Simulation summary

* AlB2-type MgB2 (P6/mmm), +3% shear strain between [1-100] and [11-20]: HSE lowest optical phonon frequency at Γ (imaginary shown as negative) 329.2 cm^-1
* Nb4Ni (Fmmm), pressure: 8 GPa: r²SCAN lowest optical phonon frequency at Γ (imaginary shown as negative) 79.71 cm^-1
* Ti6Al2N (P-3m1): GGA-PBEsol lowest optical phonon frequency at Γ (imaginary shown as negative) 105.5 cm^-1
* HfPtS3Te (P3m1): r2SCAN+rVV10 lowest optical phonon frequency at Γ (imaginary shown as negative) 22.76 cm^-1
* Ba2Sr2Ti2Te7Se (P1), pressure: 2 GPa: r²SCAN lowest optical phonon frequency at Γ (imaginary shown as negative) 28.92 cm^-1
* CdZn2STe2 (I-4m2), -1.5% uniaxial strain along [001]: GGA-PBEsol lowest optical phonon frequency at Γ (imaginary shown as negative) 37.06 cm^-1
* CGe3 (P-4m2): GGA-PBEsol lowest optical phonon frequency at Γ (imaginary shown as negative) 95.49 cm^-1
* WMoSi2C4 (P3m1): r²SCAN lowest optical phonon frequency at Γ (imaginary shown as negative) 81.30 cm^-1
* K2Na2SnO4 (C2/m): r²SCAN lowest optical phonon frequency at Γ (imaginary shown as negative) 116.5 cm^-1, mean clamped-ion dielectric constant 3.147, long-wavelength index of refraction (isotropic average) 1.774
* CuCd2GaS4 (I-4): HSE lowest optical phonon frequency at Γ (imaginary shown as negative) 64.60 cm^-1
* SrPb2Br5Cl (Cm): r²SCAN lowest optical phonon frequency at Γ (imaginary shown as negative) 17.83 cm^-1, mean clamped-ion dielectric constant 3.841, long-wavelength index of refraction (isotropic average) 1.960
* CsHgInBr6 (P312): r2SCAN+D3(BJ)-ATM lowest optical phonon frequency at Γ (imaginary shown as negative) 28.25 cm^-1, mean clamped-ion dielectric constant 3.178, long-wavelength index of refraction (isotropic average) 1.783
* Li2MgI4 (Cmmm), on the lattice of Li2CdI4: GGA-PBEsol lowest optical phonon frequency at Γ (imaginary shown as negative) 49.94 cm^-1, mean clamped-ion dielectric constant 4.241, long-wavelength index of refraction (isotropic average) 2.059
* Ta2GeC (R3m): HSE lowest optical phonon frequency at Γ (imaginary shown as negative) 156.0 cm^-1
* TaAu (Cmcm): HSE12s lowest optical phonon frequency at Γ (imaginary shown as negative) 47.88 cm^-1
* InAsSSe3 (P1): optB88-vdW lowest optical phonon frequency at Γ (imaginary shown as negative) 41.69 cm^-1
* Zr2NiIn (P4/mmm): r²SCAN lowest optical phonon frequency at Γ (imaginary shown as negative) 91.19 cm^-1
* Ba3S2Te (P-3m1): PBEsol+D3(BJ) lowest optical phonon frequency at Γ (imaginary shown as negative) 65.38 cm^-1
* NbCuNi6 (Cmmm): PET-OMat-S (machine-learned potential) lowest optical phonon frequency at Γ (imaginary shown as negative) 93.38 cm^-1
* Ga5N2As3 (Imm2), in the unit cell of Ga5N2P3: PET-OMAD-S (machine-learned potential) lowest optical phonon frequency at Γ (imaginary shown as negative) 44.17 cm^-1
* HfAuAl (P6_3/mmc): HSE lowest optical phonon frequency at Γ (imaginary shown as negative) -120.1 cm^-1
* InSbSSe2 (P3m1), +1.5% shear strain between [11-20] and [1-100]: PET-OMAD-S+D3(BJ) (machine-learned potential) lowest optical phonon frequency at Γ (imaginary shown as negative) 46.84 cm^-1
* TiTa2Si2 (P4/mbm): GGA-PBEsol lowest optical phonon frequency at Γ (imaginary shown as negative) 99.08 cm^-1, basal-plane resistivity due to electron-phonon scattering at 300 K 28.55 μΩ-cm, c-axis electron-phonon resistivity at 300 K 21.20 μΩ-cm, electron-phonon coupling constant λ 0.160, mean free path le of conduction electrons at 300 K 12.55 nm
* Y2FeZnC (P4/mmm), uniaxial strain ∥ [110]: +3.6%: HSE12s lowest optical phonon frequency at Γ (imaginary shown as negative) 64.78 cm^-1